Calculated properties

Crystal; Symmetry; System; Functional; Remark; Result
α-cristobalite SiO2(101) surface with 4.9 single silanol groups per nm²; -; "surface O atom (bonded to H and Si, and to Zn of the adsorbate; donating an H bond to O; level with the adsorbate-free surface's top heavy atom) beside the adsorbed product of the step O-ZnMe* + O3 → O-Zn(OOOMe)* (earlier: ZnMe2 binds at O-H and loses Me as CH4), adsorbate coverage of 0.61 per nm²"; r2SCAN ΔSCF on r2SCAN+rVV10 geometries; "its lab check passed, but had no case like this; the product may have lower forms"; "EB(O 1s) (adsorbate-free surface E_vac = 0, calibrated to one experimental line) 539.40 eV; oxygen 1s core-electron binding energy shift (ΔCEBE) from the same level in the substrate 1.43 eV; O 1s XPS shift due to initial-state effects, measured from the substrate's own peak 1.21 eV; O 1s core-level shift from the substrate line (final-state part only) 0.22 eV"
AbbA/BaC-stacked ZrSSe over GaSe (Se, Zr and S planes from the bottom up); -; stacking order: bottom → top, anions: uppercase, in-plane lattices: strained to match; optB86b-vdW; not checked against measurements; "potential step (top vacuum minus bottom vacuum) 3.0 mV; ω_shear (rigid layers) 12.1 cm-1; interlayer breathing mode of rigid layers 29.6 cm-1"
hydroxylated α-Al2O3(0001) slab bearing 15.3 bridging OH per square nanometer of surface; -; "band of the bend of CH bonded to two C and Ru (the 2nd highest in wavenumber of 7 such; one mode per cell) at the reacting site after the step Ru(chd)(CO)3 → Ru(chd)(CO)2* + CO (chd = 1,3-cyclohexadiene), cell area 1.4 nm²"; PBEsol; "not checked against measurements; the product may have lower forms"; infrared band strength per cell for out-of-plane polarisation 1.1 km/mol
the reaction Al(CH3)Cl* → AlCl* + CH3* on Al-terminated Al3Ta(110) precovered with 9.3 C per nm²; -; 1.4 nm² cell; RPBE//rev-vdW-DF2; "the surface itself rearranges; the layer rearranges into a higher form than its reference, and a lower one may exist; an adsorbed state may be short-lived; the layer has a lower arrangement that the search missed; the search may have missed a lower arrangement of the layer; may include a further rebuilding of the surface; only an estimate, as no saddle converged"; forward activation barrier from the adsorbed reactant 0.24 eV
•N≡Ga2Al dangling bond with an added H, near the interface of Si3N4 on polar-face Al0.25Ga0.75N; -; N-face Al0.25Ga0.75N(000-1)/Si3N4, interface no. 2, 1.0 Å on the Al0.25Ga0.75N side; r2SCAN; "one site in one model; a nearby site is lower; a lower state of another sort isn't counted; a lower structure may be missing; a form with H as a separate proton is probably lower; not checked against measurements"; energy gained by binding H, relative to interstitial H 5.8 Å into Al0.25Ga0.75N, for EF at the Al0.25Ga0.75N valence-band edge 0.66 eV
Ga3AlP4; P-43m, no. 215; arsenic substituting for aluminum (AsAl), ordered phase of the alloy; DD-RSH-CAM; -; 300 K emission peak width (FWHM) for capture of a CBM electron by the +2 charge state 0.27 eV
Ruddlesden-Popper-type Ba5Hf4O13; -; I4/mmm, zero stress, ideal RP cell axes, a ≤ b; PBEsol; "not checked against measurements; its symmetry isn't settled"; average bond angle at anions shared by neighboring octahedra 179.3 deg
the aqueous cleavage of the Si-Si bond of SiH2-SiH2 in the ring SiH2(SiH2)4 (a cluster model of amorphous silicon) by water; -; 3 further explicit waters, in pure water, direct path with no adduct; DLPNO-CCSD(T)/CBS//B3LYP-D4 plus ωB97M-V/SMD solvation; this method missed its lab check; "ΔG‡(25 °C, largest rise from reactants or any earlier minimum) 136.1 kJ mol⁻¹; lg(k/s⁻¹) per bond from Eyring theory in pure H2O at 25 °C -11.0"
bixbyite yttrium oxide; -; aluminum-nitrogen pair (AlY–NO), charge +2, spin 1/2, on the Y site with 6 O at a mean 2.28 Å, about C1 symmetry, nucleus: O with 1 Al at 1.81 Å and 3 Y at 2.30 to 2.45 Å, 2.73 Å from the atom with the most spin; PBEsol on HSE06 geometries; -; "Fermi contact hyperfine coupling a_iso of ¹⁷O -3.87 MHz; axial component of the ¹⁷O hyperfine tensor, (A∥ − A_iso)/2 -2.81 MHz; ¹⁷O quadrupolar coupling constant CQ -1.83 MHz; ∫(ρ↑ − ρ↓) dV over the atom's Voronoi cell 0.017 electrons"
zincblende gallium arsenide; F-43m, no. 216; tin-vacancy pair (SnGa–VAs), lowest-energy structure taken separately for each charge; HSE06; -; "(+2/0) charge transition level above the VBM at -1.5% hydrostatic volume change 0.597 eV; (+2/0) charge transition level above the VBM at +1.5% hydrostatic volume change 0.722 eV; thermodynamic transition level +2/0 above the valence band edge for +2% biaxial strain on (001), in the most stable defect orientation 0.568 eV; (+2/0) charge transition level above the VBM at -1% strain under uniaxial stress along [110], most favorable defect orientation 0.531 eV; (+2/0) charge transition level above the VBM at +1% strain under uniaxial stress along [110], most favorable defect orientation 0.635 eV"
c-silicon; -; indium-oxygen pair (In_{Si}–O_{i}), M_tot = 1 μ_B at q = 0, M_tot = 0 μ_B at q = -1; r2SCAN; "the pair isn't bound at some charges; such energies were too low in their lab check"; "vertical transition energy for radiative electron capture, initial charge state 0 0.30 eV; Franck-Condon photoionization energy for hole release from charge 0 0.47 eV"
the reaction MoHCp(CO)* → MoH(Cp)* + CO* on Mo(110); -; -; harmonic transition-state theory on optB88-vdW//rev-vdW-DF2; "the same calculation in rev-vdW-DF2 missed its lab check on barriers; an adsorbate's ring lies on the surface, and has nearly left its metal; only an estimate, as no saddle converged"; log10 of the reverse reaction rate per site in s⁻¹ at unit coverages and 300 °C 10.4
WC; P-6m2; free-standing 1.28 nm thick (0001) film, 9 atomic layers, both faces W-terminated, with 6.8 F atoms/nm² adsorbed in an ordered layer on the top face, 300 K, current along [1-100]; PBEsol on rescaled r2SCAN geometries; not checked against measurements; "ballistic Landauer conductance per width 6.18 G₀/nm; ballistic conductance per unit cross-sectional area 0.376 ×10¹⁵ S/m²; ballistic conductance per unit area normalised by its bulk value 1.24; conductivity normalised by its bulk value at the same constant τ 1.11; ballistic conductance relative to the clean film along the same crystal direction 0.885"
Ru(0001) with a quarter monolayer of atomic oxygen adsorbed at hcp hollows in a (2×2) arrangement; -; "N atom (bonded to 2 C and Mo, and to Ru of the surface; one of 2 alike) of intact adsorbed Mo(NtBu)2(NMe2)2, adsorbate coverage of 0.57 per nm²"; PBEsol ΔSCF on r2SCAN+rVV10 geometries; not checked against measurements; core-level N 1s binding-energy shift (relative to N bonded to 2 C and Mo in gaseous Mo(NtBu)2(NMe2)2, after adding the adsorbate-free surface's work function) 0.28 eV
gas-phase reaction between Sn(N(CH3)2)4 and BH3 that forms SnH(N(CH3)2)3 and BH2N(CH3)2; -; -; ωB97X-D3(BJ); -; "length of the new tin–hydrogen bond in the first reaction product 1.71 Å; Mayer bond order between the newly bonded Sn and H atoms in the first product 0.94; Hirshfeld charge of Sn in the first product 0.60 e; interatomic distance R(B-N) of the newly created bond in the second product 1.39 Å; Mayer bond order of the new B-N bond in the second product 1.45; net charge on B in the second product from Hirshfeld population analysis 0.10 e"
regular Hf-O bond near the interface of HfO2/nitrided SiO2 on Si(001); -; 1.1 Å into the amorphous SiO2 from interface 2, the first interface of SiO2 with HfO2, total charge 0, reaction: Hf-O + HF → Hf-F + H-O; r2SCAN+rVV10; "one path at one site in one model; may include a change elsewhere in the stack; the end is hardly a minimum; not checked against measurements"; EFS − E(site⁰) − E(HF, gas) 1.11 eV
MgZn3Se4; P-43m, no. 215; erbium substituting for magnesium (ErMg), ordered phase of the alloy; HSE06 + a hydrogenic model with r2SCAN's band mass; "the host's gap may be too narrow; this method missed its lab check; 4f levels left out"; "trap level Et − Ev (+/0) 2.61 eV; donor ionization energy (+/0) 0.03 eV"
aqueous acid attack by H3O⁺ on cluster-modeled AlP (AlCl2(H2O)-PH2) with hydrolytic Al-P bond rupture; -; explicit solvation by 3 extra waters, 1 molar etchant, hydrolytic mechanism; DLPNO-CCSD(T)/CBS//B3LYP-D4 plus ωB97M-V/SMD solvation; "this method missed its lab check; the vibrations don't confirm a saddle; includes the metal's uptake of water; the metal may hold too few waters"; free energy of the second transition state (Al–P bond breaking) relative to the isolated reactants at 25 °C -66.3 kJ mol⁻¹
amorphous indium gallium zinc oxide with an atomic ratio of In:Ga:Zn = 2:1:1; -; "O vacancy with one H 2.0 Å away (charge 0; as H on metal; the missing O was bonded to 1 In, 1 Ga and 1 Zn; the metals nearest to the vacant site are Ga at 1.7 Å, In at 2.3 Å, Zn at 2.6 Å, Zn at 2.9 Å and Ga at 3.4 Å)"; HSE06; "not checked against measurements; a learned potential made the glass"; energy relative to the average of the states with one more and one fewer electron (positive means this form is never stable) 1.14 eV
single Se atom on free-standing 1L h-BN with a single B vacancy rimmed by 3 substitutional O atoms; -; -; RPBE-D3(0) on r2SCAN+rVV10 geometries; "r2SCAN+rVV10 missed the one such barrier measured; bonds of the sheet break open; partly strain, at r2SCAN+rVV10's lattice constant"; "transition-state energy for permeation relative to the free atom 2.81 eV; penetration TS energy referenced to an adatom on the defect-free sheet 3.22 eV"
amorphous indium gallium zinc oxide with an atomic ratio of In:Ga:Zn = 2:3:1; -; "Zn atom (bonded to 4 O; 3.71 Å from the defect) at an O vacancy (charge +2; the missing O was bonded to 2 Ga and 1 Zn; nearest metals Ga at 1.7 Å, Ga at 2.3 Å, Zn at 2.5 Å, Ga at 3.4 Å and Zn at 3.7 Å)"; r2SCAN; "such values missed their lab check; a learned potential made the glass; includes a lasting rearrangement of the glass"; "C_Q (e²qQ/h) of ⁶⁷Zn 33.0 MHz; EFG tensor asymmetry 0.52"
amorphous oxide of In and Zn in the atomic ratio 1:5; -; "Zn atom (bonded to 4 O; 3.67 Å from the defect) at an O vacancy holding one H (charge +1; as H on metal; the missing O was bonded to 1 In and 3 Zn; nearest metals In at 2.0 Å, Zn at 2.1 Å, Zn at 2.3 Å, Zn at 3.1 Å and Zn at 3.2 Å)"; LAK on r2SCAN geometries; "such values missed their lab check; a learned potential made the glass"; C_Q (e²qQ/h) of ⁶⁷Zn 15.9 MHz
bare TiN(100); -; "Al atom (in C4H10Al; bonded to 2 C, and to N and Ti of the surface) of the adsorbed product of the step AlEt3 → AlEt2* + Et*, coverage 0.86 per nm²"; r2SCAN ΔSCF on r2SCAN+rVV10 geometries; "not checked against measurements; the product may have lower forms"; "core-level Al 2p3/2 binding-energy shift (relative to Al bonded to 3 C in gaseous AlEt3, after adding the adsorbate-free surface's work function) -3.74 eV; initial-state part of the Al 2p3/2 shift (relative to Al bonded to 3 C in gaseous AlEt3, after adding the adsorbate-free surface's work function) -0.59 eV; final-state (screening) part of the Al 2p3/2 shift (relative to Al bonded to 3 C in gaseous AlEt3, after adding the adsorbate-free surface's work function) -3.15 eV"
Ir(111), with a quarter layer of O in fcc hollows (2×2); -; "surface Ir atom (bonded to 9 Ir, and to N of the adsorbate; 1.1 Å below the adsorbate-free surface's top heavy atom) beside reacted Co(CO)3(NO) (split into C2CoNO3 (on Ir) and CO (on Ir and O)), coverage 0.98 per nm²"; r2SCAN ΔSCF on r2SCAN+rVV10 geometries; "its lab check passed, but had no case like this; other products may be lower"; "Ir 4f7/2 binding energy (referenced to the Fermi level, calibrated to one measured line) 60.70 eV; iridium 4f7/2 core-electron binding energy shift (ΔCEBE) from the same level in the substrate -0.11 eV; Ir 4f7/2 XPS shift due to initial-state effects, measured from the substrate's own peak -0.29 eV; Ir 4f7/2 core-level shift from the substrate line (final-state part only) 0.18 eV"